First-principles data

formula  space group  method  mean atomic volume [Å³ per atom]
K2NaH3  P-3m1  DFT (r2SCAN)  19.5
olivine MgCoSiO4  -  r²SCAN+U  10.5